DFT-r2SCAN gives GeO3Sr2 (space group Pbcn) a magnetic moment of 0.0 μB/atom.

r2SCAN+U+rVV10 gives NiO6Sb3 (space group P-1) a maximum on-site magnetic moment of 1.70 Bohr magnetons, a net magnetization of 0.00 T and a ferromagnetic stabilization energy relative to the lowest competing magnetic order of -2 meV per magnetic atom.